Q: What does PBEsol give for a Mg-on-Ti substitution in ilmenite-type TiZnO3 (R-3) (1 in every 8 substituted) (remark: doubtful: the moment doesn't fit the electron count, so bands are partly filled on this k-mesh)?
A: The total spin magnetic moment of the cell is 1.716 μ_B and the largest on-site spin moment is 0.157 μ_B.

Q: What does LDA give for O substituting for P (site 2 of 3) in Al5P3AsSb (R3m) (1 in 12) (remark: doubtful)?
A: The total spin magnetic moment of the cell is 0.329 μ_B and the largest on-site spin moment is 0.031 μ_B.

Q: What does PBEsol give for Au substituting for Cd (next to 2 S and 2 Se) in Cd3ZnS3Se (Amm2) (1 in 12)?
A: The total spin magnetic moment of the cell is 0.974 μ_B and the largest on-site spin moment is 0.156 μ_B.

Task: estimate the r²SCAN result for a P-on-O substitution (site 1 of 5) in V2BaO6 (C222) (1 in every 18 substituted).
Answer: total spin magnetic moment of the cell 1 μ_B and largest on-site spin moment 0.383 μ_B

Q: What does BLYP give for a Pb-on-Li substitution (4-fold site) in IrLi8O6 (R-3) (with 12.5% lead)?
A: The total spin magnetic moment of the cell is 0.000 μ_B and the largest on-site spin moment is 0.000 μ_B.

Task: estimate the r²SCAN result for a neutral Te antisite on the I site in Rb2TeBr4I2 (I4/m) (36 atoms per supercell).
Answer: total spin magnetic moment of the cell 1 μ_B and largest on-site spin moment 0.546 μ_B

Task: estimate the AM05 result for a Sr-on-Rb substitution (12-fold site) in CrRb3H6 (Fm-3m) (1 in every 12 substituted) (remark: doubtful).
Answer: total spin magnetic moment of the cell 11 μ_B

Q: What does PBEsol give for a Hg-on-Zn substitution (4-fold site) in ZnCrSF5 (P1) (1 in every 4 substituted)?
A: The total spin magnetic moment of the cell is 12 μ_B and the largest on-site spin moment is 2.446 μ_B.

Q: What does PBEsol give for a Hf-on-Nb substitution in NbGaO4 (I-4) (1 in every 4 substituted)?
A: The total spin magnetic moment of the cell is 1 μ_B and the largest on-site spin moment is 0.165 μ_B.

Q: What does HSE06 give for a neutral Ni vacancy in Ni4IrNb (F-43m) (24 atoms per supercell) (remark: doubtful)?
A: The total spin magnetic moment of the cell is 12.04 μ_B.

Task: estimate the r²SCAN result for V substituting for Si in SiWO5 (C2/c) (1 in 4).
Answer: total spin magnetic moment of the cell 1 μ_B and largest on-site spin moment 0.334 μ_B

Q: What does r²SCAN+D3(BJ) give for an As-on-Te substitution (site 1 of 4) in Al3InTe4 (P63mc) (1 in every 24 substituted) (remark: doubtful: the moment doesn't fit the electron count, so bands are partly filled on this k-mesh)?
A: The total spin magnetic moment of the cell is 0.556 μ_B and the largest on-site spin moment is 0.082 μ_B.

Task: estimate the r²SCAN+D3(BJ) result for a Ba-on-Rb substitution in NbRbOBr4 (C2) (1 in every 4 substituted).
Answer: total spin magnetic moment of the cell 1 μ_B and largest on-site spin moment 0.228 μ_B

Q: What does mBJ give for an In-on-vanadium substitution in MoVO5 (P4/n) (1 in every 4 substituted)?
A: The total spin magnetic moment of the cell is 2 μ_B and the largest on-site spin moment is 0.929 μ_B.

Task: estimate the PBEsol result for a Te-on-I substitution (next to 2 Ca and 1 Sr) in a sheet of CaSr2I6 (1 in every 18 substituted).
Answer: total spin magnetic moment of the cell 1 μ_B and largest on-site spin moment 0.524 μ_B

Task: estimate the r²SCAN result for a S-on-Cl substitution in AuK4Cl3 (Pm-3m) (1 in every 12 substituted).
Answer: total spin magnetic moment of the cell 1 μ_B and largest on-site spin moment 0.793 μ_B

Q: What does PBEsol give for Cd substituting for Co in C15 TiCo2 (Fd-3m) (1 in 16) (remark: doubtful)?
A: The total spin magnetic moment of the cell is 0.486 μ_B and the largest on-site spin moment is 0.051 μ_B.

Task: estimate the PBEsol result for a neutral Np antisite on the Al site in Al3Np (Pm-3m) (32 atoms per supercell) (remark: doubtful).
Answer: total spin magnetic moment of the cell 0.213 μ_B and largest on-site spin moment 3.409 μ_B

Q: What does WC give for a neutral As vacancy (site 2 of 3) in Al6PAs3Sb2 (Pm) (24-atom cell) (remark: doubtful)?
A: The total spin magnetic moment of the cell is 0.296 μ_B and the largest on-site spin moment is 0.023 μ_B.

Task: estimate the r²SCAN result for a neutral Ti vacancy (site 1 of 2) in Ti2CaSrN4 (P4mm) (32 atoms per supercell) (remark: doubtful: the moment doesn't fit the electron count, so bands are partly filled on this k-mesh).
Answer: total spin magnetic moment of the cell 3.852 μ_B and largest on-site spin moment 0.717 μ_B

Task: estimate the SOGGA11 result for a P-on-O substitution in rhombohedral GaLaO3 (R-3c) (with 4.17% phosphorus).
Answer: total spin magnetic moment of the cell 1 μ_B and largest on-site spin moment 0.257 μ_B

Task: estimate the r²SCAN+rVV10 result for a neutral Ge vacancy (site 2 of 5) in NiPt4Ti5Ge5 (Cm) (45 atoms per supercell).
Answer: total spin magnetic moment of the cell 2 μ_B and largest on-site spin moment 0.270 μ_B

Task: estimate the r²SCAN+D3(BJ) result for a Ru-on-Sn substitution in Ruddlesden-Popper SnBa2O4 (1 in every 5 substituted).
Answer: total spin magnetic moment of the cell 2 μ_B and largest on-site spin moment 1.240 μ_B

Task: estimate the MN15-L result for a Ge-on-Bi substitution in BiTaNa2O6 (R3) (1 in every 4 substituted) (remark: doubtful).
Answer: total spin magnetic moment of the cell 0.333 μ_B and largest on-site spin moment 0.040 μ_B

Task: estimate the PBEsol result for a Zn-on-Al substitution in zinc-blende AlN (1 in every 27 substituted).
Answer: total spin magnetic moment of the cell 0.999 μ_B and largest on-site spin moment 0.112 μ_B

Task: estimate the LDA result for a Pb-on-Sc substitution in Sc2C3N6 (R-3c) (1 in every 8 substituted).
Answer: total spin magnetic moment of the cell 1 μ_B and largest on-site spin moment 0.207 μ_B

Q: What does PBEsol give for Ag substituting for Sn in ilmenite CdSnO3 (R-3) (25% Ag)?
A: The total spin magnetic moment of the cell is 1 μ_B and the largest on-site spin moment is 0.284 μ_B.

Q: What does EV93 give for a Ta-on-vanadium substitution in VMg3O4 (Cmmm) (1 in every 4 substituted)?
A: The total spin magnetic moment of the cell is 0.001 μ_B and the largest on-site spin moment is 2.493 μ_B.

Task: estimate the r²SCAN result for a neutral Ga antisite on the Si site (site 2 of 2) in GaCuSi2O6 (R3) (40 atoms per supercell).
Answer: total spin magnetic moment of the cell 1 μ_B and largest on-site spin moment 0.245 μ_B

Q: What does r²SCAN give for a Te-on-Br substitution (next to 3 Mn) in a sheet of Mn2PbBr6 (1 in every 18 substituted)?
A: The total spin magnetic moment of the cell is 29 μ_B and the largest on-site spin moment is 4.624 μ_B.

Q: What does r²SCAN+rVV10 give for a Pb-on-B substitution in h-BN (P63/mmc) (1 in every 24 substituted)?
A: The total spin magnetic moment of the cell is 1 μ_B and the largest on-site spin moment is 0.170 μ_B.

Task: estimate the r²SCAN+D3(BJ) result for a Ge-on-Sb substitution in La3SbO3 (P-1) (1 in every 4 substituted) (remark: doubtful).
Answer: total spin magnetic moment of the cell 0.333 μ_B and largest on-site spin moment 0.116 μ_B